Computed values

PBE predicts that ordered InP0.2As0.8 (I-4, No. 82) has a cell volume per atom of 29 Å³/atom.

PBEsol gives PtNi5 (P-3m1, No. 164) a net spin moment of 0.6 Bohr magnetons per atom.

PBEsol predicts that SnPbSi (C2/m, No. 12) has a formation energy of 0.2 eV atom⁻¹.

PW91 predicts that InCrCN (P4/mmm) (on the lattice of InTiCN) has a net spin moment of 0.6 Bohr magnetons per atom.

PBE+D3(BJ) predicts that Sb10Se3 (R-3m, No. 166) (using the Sb10Te3 cell parameters) has an average nearest-neighbor distance of 2.929 Å and an average first-shell bond length around the Se site of 2.964 Å.

PBEsol predicts that Pt3Pb2TeS (R3m, No. 160) ((0001)-plane biaxial strain: +1.5%) has a theoretical energy band gap of 0.0 eV.

MEAM (force field) predicts that wurtzite AlN (P63mc) (-3% uniaxial strain along [11-20]) has an E_strained − E_unstrained of 6.350 meV/atom and a tension-positive uniaxial stress of -6.811 GPa.

PET-OMat-S (machine-learned potential) gives body-centered cubic nickel (remark: doubtful: the cell is unstable against strain in DFT) a c11 of 155.2 GPa, a c12 of 222.4 GPa and a c44 of 156.4 GPa.